Computed values

Q: What does DFT-r2SCAN give for Ag2ZnAl3 (P63/mmc)?
A: The shear modulus of elasticity is 25.4 GPa, the Young's modulus is 70.1 GPa, the Poisson's ratio ν is 0.38, the ρ is 6.22 g/cm3, the bulk modulus (K) is 95.9 GPa and the elastic anisotropy index Aᵁ is 1.1.

Task: estimate the r2SCAN+U result for Sr7Mn4O15 (No. 14).
Answer: shear modulus of elasticity 66.6 GPa, Young's modulus 168 GPa, Poisson's ratio ν 0.26, ρ 5.23 g/cm3, bulk modulus (K) 115 GPa and elastic anisotropy index Aᵁ 0.16

Q: What does r2SCAN+U give for Zn2FeAl3O8 (R-3m)?
A: The shear modulus of elasticity is 101 GPa, the Young's modulus is 259 GPa, the Poisson's ratio ν is 0.29, the ρ is 4.81 g/cm3, the bulk modulus (K) is 203 GPa and the elastic anisotropy index Aᵁ is 0.66.

Q: What does DFT-r2SCAN give for Cu3GeO4 (No. 31)?
A: The shear modulus of elasticity is 25.8 GPa, the Young's modulus is 71.2 GPa, the Poisson's ratio ν is 0.38, the ρ is 5.90 g/cm3, the bulk modulus (K) is 85.5 GPa and the elastic anisotropy index Aᵁ is 7.4.

Task: estimate the DFT-r2SCAN result for Zr2Pt (I4/mcm).
Answer: shear modulus of elasticity 26.5 GPa, Young's modulus 75.1 GPa, Poisson's ratio ν 0.42, ρ 10.3 g/cm3, bulk modulus (K) 148 GPa and elastic anisotropy index Aᵁ 3.6

Task: estimate the DFT-r2SCAN result for YZr6Sn4 (No. 166).
Answer: shear modulus of elasticity 30.9 GPa, Young's modulus 83.9 GPa, Poisson's ratio ν 0.36, ρ 7.13 g/cm3, bulk modulus (K) 96.8 GPa and elastic anisotropy index Aᵁ 5.0

Q: What does r2SCAN+rVV10 give for (NH4)2SrFe(CN)6·2H2O (C2/c)?
A: The shear modulus of elasticity is 11.8 GPa, the Young's modulus is 32.0 GPa, the Poisson's ratio ν is 0.36, the ρ is 1.91 g/cm3, the bulk modulus (K) is 37.0 GPa and the elastic anisotropy index Aᵁ is 1.4.

Q: What does DFT-r2SCAN give for V2Co3Zn (No. 123)?
A: The shear modulus of elasticity is 97.3 GPa, the Young's modulus is 249 GPa, the Poisson's ratio ν is 0.28, the ρ is 8.05 g/cm3, the bulk modulus (K) is 190 GPa and the elastic anisotropy index Aᵁ is 0.61.